Calculated properties

| formula | space group | system | theory | remark | result |
|---|---|---|---|---|---|
| monoclinic As2Se3 | P21/c | Rh on As's site, on the 4e site with 3 Se neighbours at a mean 2.42 Å | HSE | - | nearest-neighbour Rh–Se distance, charge state -2 2.38 Å; displacement of Rh from the lattice site in charge state -2 0.13 Å; nearest-neighbour Rh–As distance, charge state -4 2.36 Å; displacement of Rh from the lattice site in charge state -4 1.32 Å |
| rupture of the Si–N linkage of Si(NHSiH3)(NH2)2-NHSiH3, a molecular model of silicon nitride, by F⁻ together with NH4⁺ in aqueous medium | - | 3 further explicit waters, etchant at 1 mol/L, its parts already together, associative path | ωB97M-V/SMD//B3LYP-D4 | this method missed its lab check | electronic energy of the post-reaction complex with respect to the separated reactants -107.7 kJ mol⁻¹ |
| gas-phase oxidative addition Pt(acac)2 + CH3OH → PtH(CH3O)(acac)2 | - | acac: acetylacetonate | ωB97X-D3(BJ) | - | S(TS) − S(separated reactants) at 298 K and 1 bar on the singlet spin surface -150.1 J/(mol K); ZPE correction to the singlet barrier height measured from the isolated reactants -8.3 kJ mol⁻¹ |
| Mo(NH3)(PF3)5* decomposition to Mo(NH2)(PF3)5* + H* over Mo/N-terminated β-Mo2N(001) | - | - | optB88-vdW//rev-vdW-DF2 | the same calculation in rev-vdW-DF2 missed its lab check | activation barrier relative to the adsorbed reactant 0.66 eV |
| thermal ALD of CoSi2 on Co/Si-terminated CoSi2(110) from Co(EtCp)2, then SiH3N(CH3)2 | - | doses: 10 Pa for 2 s then 100 Pa for 10 s, with 5 s purges | a mean-field microkinetic model on RPBE//rev-vdW-DF2 (worse than guessing on published processes) | this model missed its lab check; growth from the precursor alone may be false; the model has no sink for the precursor's carbon, so any that stays limits growth; no growth of CoSi2, with solid C favoured; that may be false, as this functional puts deposition too far uphill | net per-cycle Co growth at 300 °C 0.00 atoms/nm²; net per-cycle Si growth at 300 °C 0.0060 atoms/nm²; net per-cycle Co growth at 400 °C 0.00 atoms/nm²; net per-cycle Si growth at 400 °C 0.0056 atoms/nm² |
| amorphous In2O3 | - | O atom (bonded to 4 In; 3.01 Å from the defect) at an O vacancy (charge +2; the missing O was bonded to 4 In; nearest metals In at 2.4 Å, In at 2.4 Å, In at 2.4 Å, In at 2.5 Å and In at 3.1 Å) | r²SCAN | not checked against measurements; a learned potential made the glass; without the cell's charged background, about 0.2 eV higher per unit of positive charge; with the core hole its sign may differ | initial-state ΔBE(O 1s) vs. the O mean in the defect-free film 0.11 eV; initial-state chemical shift of the O 1s XPS binding energy from the same atom's defect-free value -0.03 eV |
| otherwise hydrogen-covered InN(0001) surface | - | reaction GaCH3(g) + NH2* → NH(GaH(CH3))* (insertion in a surface bond) at a surface In atom, H on three top atoms in four, a neighbouring In bears H, 1.30 nm² cell | transition-state theory on RPBE//r2SCAN+rVV10 | not checked against measurements; its electronic state is in doubt; the path was followed in a higher electronic state; the surface has already gained unpaired spins; the surface rearranged as it relaxed | log10 of the rate constant in s⁻¹ from the adsorbed state at 400 °C 3.7; log10 of the rate constant in s⁻¹ from the adsorbed state at 550 °C 5.5; log10 of the rate constant in s⁻¹ from the adsorbed state at 700 °C 6.8 |
| bare Cu2O(111) | - | reaction TiCl4 → TiCl3* + Cl* (dissociative adsorption), 1.24 nm² cell | transition-state theory on rev-vdW-DF2//r2SCAN+rVV10 | r2SCAN+rVV10 missed its lab check on barriers; other bonds change too | log10 of the rate constant (s⁻¹) for reaction from the adsorbed state at 100 °C 8.2; log10 of the rate constant (s⁻¹) for reaction from the adsorbed state at 200 °C 9.3; log10 of the rate constant (s⁻¹) for reaction from the adsorbed state at 300 °C 10.0; log10 of the rate constant (s⁻¹) for reaction from the adsorbed state at 400 °C 10.5 |
| the reaction SiHI3* → SiHI2* + I* on Ni-terminated δ-Ni2Si(100) (axes b < a < c) precovered with 15.3 Si per nm² | - | 1.05 nm² cell | RPBE//rev-vdW-DF2 | the reactant is unbound in this method, so this means little | activation barrier relative to the adsorbed reactant 0.28 eV |
| amorphous In-Ga-Zn-O (In:Ga:Zn = 10:1:1) | - | O atom (neighbours Zn at 1.86 Å (which has 3 O), In at 2.12 Å (4 O), In at 2.15 Å (6 O); 2.6 Å from the defect) at an O vacancy with one H 2.6 Å away (charge -1; as H on metal; the missing O was bonded to 3 In; the metals nearest to the vacant site are In at 1.9 Å, In at 2.2 Å, In at 2.3 Å, In at 2.9 Å and Zn at 3.2 Å) | r²SCAN | such values missed their lab check; a learned potential made the glass; it may ionize in a larger cell; metals trap two of the electrons, and in HSE06 such forms are almost never as stable as charge +1 | ¹⁷O quadrupolar coupling constant C_Q 5.52 MHz; electric-field-gradient (EFG) asymmetry η 0.25 |
| bare β-Ga2O3(010) | - | Cl atom (bonded to 2 Ga of the surface) of reacted MoO2Cl2 (split into ClMoO2 (on Ga and O) and Cl (on Ga)), coverage 0.73 per nm² | r2SCAN ΔSCF on r2SCAN+rVV10 geometries | its lab check passed, but had no case like this; the surface is metastable, as it has a lower form; other products may be lower | Cl 2p3/2 core-level binding energy (CLBE, from the surface's pre-adsorption vacuum level, aligned to one measured peak) 205.31 eV |
| Ag monomer on W(211) | - | - | GGA-PBEsol | - | shortest adatom–W bond length at the saddle point of the hop with the lowest activation energy 2.75 Å; adatom height at the transition state of the easiest hop, relative to the clean surface's outermost atom 1.54 Å; atoms-in-molecules (AIM) charge at the saddle point of the minimum-barrier hop -0.24 e; Hirshfeld spin moment (absolute value) of the diffusing adatom at the top of the lowest hopping barrier 0.00 μ_B |
| 3-atom tantalum nucleus on the surface of monolayer MoSe2 | - | unreacted with the surface | r2SCAN+rVV10 | this method missed its lab check; rests on an intact structure that is metastable against reacting with the surface | E(heaped or upright) − E(flat-lying) 1.08 eV |
| bare alpha-Al2O3(0001) | - | ligand transfer O* + BF3 → O-BF2* + F*, which hands F to a top Al atom (originally bonded to 3 O), 1.37 nm² cell | r2SCAN+rVV10 | not checked against measurements | Ea from the adsorbed state 0.06 eV; transition-state energy vs. reactants at infinite separation -1.73 eV; maximum energy climb along the reaction path, from any state to a later one 0.06 eV |
| β-Si3N4(0001) with 6.0 NH2 and 6.0 NH per nm² | - | band of the Hf-N stretch of NH2 bonded to Hf (one mode per cell) at the reacting site before the step N-Hf(NH2)(NEtMe)2* + NH3 → N-Hf(NH2)2(NEtMe)* + HNEtMe (earlier: Hf(NEtMe)4 binds at N-H and loses NEtMe as HNEtMe, then NH3 replaces the grafted group's NEtMe with NH2, releasing HNEtMe), 1.5 nm² cell | rev-vdW-DF2 | such values missed their lab check in r2SCAN+rVV10; less sure, as it couples to atoms that were held | harmonic frequency 518 1/cm |
| the gas-phase protolysis WO(OH)3F + H2O → WO(OH)4 + HF | - | - | PBE0-D3(BJ)//ωB97X-D3(BJ) | the same calculation in ωB97M-V missed its lab check on transition metals' reaction enthalpies | ΔH_rxn at 298 K 45.2 kJ mol⁻¹ |
| decomposition of chemisorbed or physisorbed Hf(NH3)Cl to surface-bound Hf(NH2)Cl and H on Hf/N-terminated HfN(100) | - | - | RPBE//rev-vdW-DF2 | the barrier may be too low, as DFT didn't follow the whole path | activation barrier relative to the adsorbed reactant 0.39 eV |
| gallium(III) phosphide | - | oxygen-magnesium pair (O_P–Mg_Ga), charge 0, C3v symmetry, local vibrational mode: the 2nd highest of 2, 2-fold degenerate, in a phonon gap | r²SCAN | its lab check passed, but had no case like this; the cell may be too small | Δω_harm (¹⁶O → ¹⁸O at the defect O) -9.3 1/cm; change in harmonic vibrational wavenumber when magnesium-26 replaces magnesium-24 in the defect center -0.2 1/cm |
| 3C-carborundum | #216 | sulfur on the carbon site (S_C), charge +1, 1 unpaired electron | r²SCAN | - | off-centre shift of sulfur relative to the lattice site 0.00 Å |
| SiF2–NH linkage (Si–N) in the cyclic silicon nitride cluster SiF2NH(SiH2NH)3 cleaved by water in aqueous solution | - | 3 further explicit waters, in pure water, associative path | PBE0-D3(BJ)/SMD//B3LYP-D4 | this method missed its lab check; ωB97M-V's Si-N barriers are far below those from measured etch rates | Gibbs free energy barrier at 25 °C (largest rise from the reactants or any preceding minimum) 41.4 kJ mol⁻¹; log10 of the Eyring rate constant per bond (s⁻¹) in pure water at 25 °C 5.5 |
| SiFN(CH3)2 adsorbed on Si-terminated HfSi(210) (axes b < c < a) | - | - | rev-vdW-DF2 | - | shortest adsorbate-to-substrate N–Hf bond distance 2.35 Å; d_min(Si_ads-Si_surf) 2.44 Å; shortest adsorbate-to-substrate Si–Hf bond distance 2.61 Å; C–N bond length in the adsorbate 1.49 Å; N–Si bond length in the adsorbate 1.85 Å; Si–F bond length in the adsorbate 1.64 Å |
| sublimation 1/2 In2(C2H6NO)2(Et)4(s) → InC6H16NO(g) (C2H6NO has SMILES NCC[O-]) | - | molecular crystal, space group P21/c, 2 formula units per primitive cell, hypothetical packing copied from the Al analogue | r2SCAN-D4//rev-vdW-DF2 | the same calculation in rev-vdW-DF2 missed its lab check on differences between like compounds | sublimation energy excluding zero-point and thermal contributions 136.5 kJ mol⁻¹; sublimation enthalpy ΔH_sub at 298 K 132.4 kJ mol⁻¹ |
| aluminium nitride | - | scandium-lithium pair (Sc_Al–Li_Al), charge 0, spin 1, about Cs symmetry, nucleus: Sc with 5 N at 2.02 to 2.88 Å, part of the defect, 4.42 Å from the atom with the most spin | DD-PBE0 on HSE06 geometries | not checked against measurements | scandium-45 quadrupole coupling constant (QCC) -16.6 MHz |
| magnesia | - | Sn_i diffusion, path: the lowest for long-range travel, charge +4 | GGA-PBEsol | not checked against measurements | minimum eigenvalue of ΔPij = Pij(saddle) − ⟨Pij(ground state)⟩, averaged over orientations, P being the elastic dipole tensor (positive for expansion) -13.2 eV; intermediate principal value of the saddle-point elastic dipole tensor relative to the orientation-averaged ground state (positive = expansive) 16.1 eV; ΔP_max, largest principal elastic dipole of the transition state after subtracting the orientation-averaged ground-state dipole (positive for dilatation of the crystal) 23.7 eV |
| amorphous In-Ga-Zn-O (In:Ga:Zn = 1:3:2) | - | Ga atom (bonded to 4 O; 3.54 Å from the defect) at an O vacancy (charge +2; the missing O was bonded to 1 In, 1 Ga and 2 Zn; nearest metals Ga at 2.0 Å, Zn at 2.1 Å, Zn at 2.5 Å, In at 2.7 Å and Ga at 3.5 Å) | HSE06 on r2SCAN geometries | such values missed their lab check; a learned potential made the glass; includes a lasting rearrangement of the glass | ⁷¹Ga NMR quadrupolar coupling parameter C_Q -17.1 MHz |
| hafnon (hafnium orthosilicate) | - | beryllium on the hafnium site (Be_Hf) | HSE | - | nearest-neighbour Be–O distance, charge state -2 1.56 Å; displacement of Be from the lattice site in charge state -2 1.09 Å |
| HfO2/Si(001) | - | O atom (bonded to 2 Si at 1.68 to 1.69 Å and 1 Hf at 2.72 Å; 4.3 Å from the defect's centre; 0.4 Å into the amorphous HfO2 from the interface) at a Si dangling bond (backed by three Si) with N in place of the Si (charge 0; 1.0 Å into the Si from the interface) in a stack | HSE06 ΔSCF | atoms' shifts narrowly missed their lab check; one small model of the interface | O 1s binding energy shift relative to the average inside the defect-free amorphous HfO2 1.33 eV |
| rhombohedral LaAlO3 | R-3c | Co on Al's site, net spin 1 μB at charge +1 and 0 μB at charge 0 | r²SCAN | this method missed its lab check | ε(+1/0) − Ev 0.68 eV; Ec − ε(+1/0) 3.71 eV |
| Dy2O3 | Ia-3 | interstitial Co, with the pure elements as reservoirs | rev-vdW-DF2 with HSE06 band edges | a lower state may be missing; the guest's 4f shell is frozen; not checked against measurements | formation energy ΔEf with the Fermi level at the center of the bandgap 2.50 eV; q minimizing the formation energy E_f(q) at EF = Eg/2 above the VBM 1 e |
| aqueous [Ru(C6H5N3)2(H2O)4]³⁺ | - | octahedral, doublet, ligand bound by 2 ring N, protonated at ring N ×2; ligand, in any protonation state: benzotriazole | ωB97M-V/SMD//B3LYP-D4 with 12 explicit outer waters | - | net IAO charge on the outer-sphere waters 0.81 e |
| the reaction Co(acac)2* → Co(CH3C(O)CHC(CH2)O)(acac)* + H* on Al/Co-terminated CoAl(110) | - | acac: acetylacetonate | rev-vdW-DF2 | this method puts whole depositions too far uphill; the program warned about an electronic state | reaction energy for separately adsorbed reactants and products -0.17 eV |
| hafnium dioxide | #29 | lutetium on the hafnium site (Lu_Hf), charge +1, spin 1, about C1 symmetry, nucleus: Hf with 7 O at 2.02 to 2.18 Å, 3.13 Å from the atom with the most spin | r2SCAN on HSE06 geometries | a lower, rearranged state exists; the electron may be partly the host's own | site spin magnetisation (Voronoi-cell integration) -0.021 electrons |